DFT results

## α-Al2O3, Mg_Al-Va_O associate, charge 0, spin 1/2, about C1 symmetry, nucleus: Al with 5 O at 1.84 to 1.96 Å, with the most spin
HSE06 results
remark: the isotropic part lacks core polarization
isotropic component of the aluminum-27 hyperfine interaction: 197 MHz
²⁷Al anisotropic hyperfine constant b (A∥ = a + 2b): 16.3 MHz